DFT results

r2SCAN+rVV10 predicts that a wurtzite-structured Al₀.₆₇Sc₀.₃₃N(0001) thin film with ruthenium (0001) top and bottom electrodes shorted together (single-domain film 8 cation planes thick, atomically sharp interfaces, less abundant cation ordered in zigzag chains, hexagonal close-packed ruthenium strained to match the film) (remark: not checked against measurements) has an out-of-plane polarization Pz of the film's central structure, evaluated at zero field with the nonpolar layered hexagonal phase as the reference of 108.4 μC/cm², a dielectric displacement at the film centre of 109.3 μC/cm², an out-of-plane lattice strain in the center of the film relative to bulk under the same in-plane strain of 0.4 % and a bulk ⟨Δz⟩ (mean out-of-plane polar cation–anion offset) of 0.50 Å.
r2SCAN-D4//ωB97X-D3(BJ) gives the gas-phase ion-pair formation e⁻ + WO2(OEt)2 → WO(OEt)2⁺ + O⁻ + e⁻ (remark: not checked against measurements) a thermochemical threshold Eth(0 K) of 12.61 eV.
r2SCAN+rVV10 predicts that barium-doped Hf₀.₅Zr₀.₅O₂, monoclinic P21/c polymorph, 3.12% cation-site substitution, 1.56% of O sites vacant as compensation (on a (001) polar-phase template at 0% epitaxial strain, in its own energetically favored orientation, one Zr₁₆Hf₁₅BaO₆₃ quasirandom configuration) has an average Born effective charge of Ba of 2.88 e, an average Born effective charge of Hf of 5.17 e, an average Born effective charge of Zr of 5.24 e and an average Born effective charge of O of -2.61 e.
scalar-relativistic PBE0 gives an isolated pair of neutral Xe and Cs atoms (lowest electronic state found, relative to the separate atoms) (remark: not checked against measurements) an E_int at R = 0.8 Å of 826.4 eV, an E_int at R = 0.9 Å of 539.4 eV, an E_int at R = 1 Å of 360.4 eV, an E_int at R = 1.1 Å of 249.9 eV, an E_int at R = 1.2 Å of 178.2 eV and an E_int at R = 1.3 Å of 129.6 eV.
PBE0-D3(BJ)//ωB97X-D3(BJ) gives the ionizing electron–Al(GeH₃)Cl₂ collision producing AlCl₂ + GeH₃⁺ + 2e in the gas phase (remark: not checked against measurements) a thermochemical threshold Eth(0 K) of 10.88 eV.
ωB97M-V/C-PCM//B3LYP-D4 gives aq. HO₂⁻ oxidation of GeH₂(SiH₃)-SiH₃ (Ge-Si bond, cluster model for SiGe) (no further explicit waters, etchant at 1 mol/L, an alternative to the lowest path found, multistep oxidation) (remark: this method missed its lab check; rough, as a constrained structure stands in for a saddle; with so few waters the separated reactants lie too high, so the etchant seems too reactive; ωB97M-V's barriers for Ge and SiGe are far above those from measured etch rates) a ΔG‡(25 °C, largest rise from reactants or any earlier minimum) of 36.1 kJ/mol.
harmonic transition-state theory on RPBE//rev-vdW-DF2 gives the decomposition of chemisorbed or physisorbed Al(C₂H₅)Cl₂ to surface-bound Al(C₂H₅)Cl and Cl on Al/Rh-terminated RhAl(110) a log10 of the rate constant of the forward reaction in s⁻¹ at 200 °C of 11.6, a log10 of the rate constant of the forward reaction in s⁻¹ at 300 °C of 11.7, a log10 of the rate constant of the forward reaction in s⁻¹ at 400 °C of 11.9, a log10(k_rev/s⁻¹) at 300 °C, per site at unit coverages of 11.1 and a log10 of the reactive sticking coefficient at 300 °C of -0.1.
HSE06 on r2SCAN geometries predicts that an O atom (bonded to 3 In; 3.38 Å from the defect) at an O vacancy holding one H (charge +1; as H on metal; the missing O was bonded to 2 In and 1 Ga; nearest metals Ga at 1.8 Å, In at 2.3 Å, In at 2.4 Å, Ga at 3.3 Å and Zn at 3.4 Å) in low-density amorphous InGaZnO₄ (4.75 g/cm³) (remark: such values missed their lab check; a learned potential made the glass) has a ¹⁷O quadrupolar coupling constant C_Q of 5.87 MHz.